Computed values

compound; system; theory; remark; result
gaseous Ga(OH)3⁻; doublet, anion of: trihydroxogallium; ωB97X-D3(BJ); -; "zero-point vibrational energy 1.046 eV; lowest normal-mode frequency (harmonic) 136 cm-1; largest harmonic wavenumber 3867 cm-1"
gaseous BMe2(SMe); name: (methanethiolato)dimethylborane; ωB97X-D3(BJ); -; zero-point vibrational energy 3.199 eV
gaseous OsBr4⁺; doublet, cation of: osmium tetrabromide; ωB97X-D3(BJ); -; "zero-point vibrational energy 0.099 eV; lowest normal-mode frequency (harmonic) 42 cm-1; largest harmonic wavenumber 344 cm-1"
gaseous Zn(NMe2)2⁺; doublet, cation of: bis(dimethylamido)zinc; ωB97X-D3(BJ); -; zero-point vibrational energy 4.436 eV
gaseous InMe(PH3)⁻; doublet, anion of: methyl(phosphine)indium; ωB97X-D3(BJ); more diffuse functions might bind the anion more; zero-point vibrational energy 1.614 eV
gaseous PMe2(NHtBu)⁺; doublet, cation of: (tert-butylamino)dimethylphosphine; ωB97X-D3(BJ); -; zero-point vibrational energy 5.884 eV
gaseous W(CO)2⁻; doublet, anion of: dicarbonyltungsten; ωB97X-D3(BJ); -; "zero-point vibrational energy 0.426 eV; lowest normal-mode frequency (harmonic) 110 cm-1; largest harmonic wavenumber 1932 cm-1"
gaseous RuCpH(CO)2⁺; doublet, cation of: dicarbonyl(cyclopentadienyl)hydridoruthenium; ωB97X-D3(BJ); -; zero-point vibrational energy 3.024 eV
gaseous GaMe(NHtBu); name: (tert-butylamido)(methyl)gallium; ωB97X-D3(BJ); -; zero-point vibrational energy 4.732 eV
gaseous GeHBr3; name: tribromogermane; ωB97X-D3(BJ); -; "zero-point vibrational energy 0.307 eV; lowest normal-mode frequency (harmonic) 92 cm-1; largest harmonic wavenumber 2242 cm-1"
gaseous CoF(NH2)⁺; quintet, cation of: amidofluorocobalt; ωB97X-D3(BJ); a ground state's spin is unsure; "zero-point vibrational energy 0.709 eV; lowest normal-mode frequency (harmonic) 76 cm-1; largest harmonic wavenumber 3541 cm-1"
gaseous Se(iPr)⁺; triplet, cation of: isopropylselenium; ωB97X-D3(BJ); -; zero-point vibrational energy 2.543 eV
gaseous SiHFBr2⁺; doublet, cation of: dibromofluorosilane; ωB97X-D3(BJ); -; "zero-point vibrational energy 0.385 eV; lowest normal-mode frequency (harmonic) 151 cm-1; largest harmonic wavenumber 2391 cm-1"
gaseous TiPhCl3; name: trichloro(phenyl)titanium; ωB97X-D3(BJ); -; zero-point vibrational energy 2.598 eV
gaseous Rh(SiH3)(CO)4⁻; doublet, anion of: tetracarbonyl(silyl)rhodium; ωB97X-D3(BJ); -; zero-point vibrational energy 1.481 eV
gaseous SiHClI2; name: chlorodiiodosilane; ωB97X-D3(BJ); -; "zero-point vibrational energy 0.348 eV; lowest normal-mode frequency (harmonic) 84 cm-1; largest harmonic wavenumber 2313 cm-1"